Computed values

Bi$_{2}$GeSb$_{2}$Te$_{7}$ (space group P$\bar{3}$m1, #164) (ε$_{biax}$ = +1% in the (0001) plane) was studied in HSE06@PBE (remark: doubtful: the step to a band edge, which was taken from another method's bands, may not hold here), where its computed minimum direct band gap equals 0.377 eV.
Within optB88-vdW, NaNbO2S (space group P4/mmm) (at 15 GPa) (remark: doubtful) is found to have an electron effective mass of 0.23 m0.
Ba4Hf3ZrS12 (space group P-1) was studied in r²SCAN, where its computed minimum direct band gap equals 1.501 eV.
Within GFN1-xTB (tight binding), ordered Zr$_{0.25}$Ti$_{0.75}$S$_{2}$ (space group Cmmm, #65) (remark: doubtful: it relaxed to a cell whose proportions differ from the given one's by over 8%) is found to have a minimum optical phonon frequency ω$_{min}$ at the Γ point (imaginary modes negative) of 17.18 cm^-1.
Within GGA-PBE, HfO$_{6}$Si$_{2}$ (space group C222, #21) is found to have a cell volume per atom of 17.2 Å3/atom.
ordered BaZr$_{0.5}$Ti$_{0.5}$O$_{3}$ (space group P4/mmm, #123) (ε$_{biax}$ = -1% in the (110) plane) was studied in GGA-PBE (remark: doubtful: the result may have an error that comes from the set-up or the analysis), where its electron effective mass equals 0.65 m0.
Within HSE06@PBE, Ga2AlAs3 (space group P3m1) is found to have a computed E$_{gap}$ of 1.23 eV.
the Au-In-Sn compound AuInSn (space group Amm2, #38) (under uniaxial strain of +2% in the [001] direction) was studied in WC, where its density of electronic states g(E) within roughly 0.4 eV on either side of the Fermi level equals 0.390 states/eV per atom.
copper zinc tin oxide (CuZnSn$_{4}$O$_{10}$) (space group Amm2, #38) was studied in PBEsol+U, where its highest spin magnetic moment among all atomic sites equals 0.713 μB.
the Ru-Ni compound Ru$_{3}$Ni (space group Pmmm, #47) was studied in r²SCAN, where its density of electronic states g(E) within roughly 0.2 eV on either side of the Fermi level equals 1.148 states/eV per atom and its average electron speed at the Fermi level equals 3.938 10⁵ m/s.
Within rigid-ion Morse (force field), brookite O$_{2}$Ti (space group Pbca, #61) (biaxially strained by +2.4% in the (001) plane, cell otherwise fixed) is found to have an energy relative to the unstrained structure of 17.50 meV/atom and a mean in-plane stress (negative in compression) of 10.31 GPa.
Y3InAlN5 (space group Cm) was studied in GGA-PBE, where its cell volume per atom equals 14.1 Å3/atom.
Within MACE-MPA-0 (machine-learned potential), ordered In$_{0.25}$Sc$_{0.5}$Ga$_{0.25}$N (space group I$\bar{4}$m2, #119) is found to have a cell volume per atom of 11.5 Å3/atom.
Within GGA-PBEsol, the Fe-Sn compound Fe$_{13}$Sn$_{3}$ (space group Pm$\bar{3}$m, #221) (10 GPa) is found to have a cell volume per atom of 11.9 Å3/atom.
nickel bismuth hafnium oxide (NiBi$_{2}$HfO$_{6}$) (space group R3, #146) was studied in r²SCAN, where its net magnetization equals 0.20 μB/atom.
Cd$_{3}$SSe$_{2}$ (space group I$\bar{4}$m2, #119) was studied in r²SCAN (remark: without LO-TO splitting), where its highest-frequency Γ mode without LO–TO splitting equals 258 cm^-1.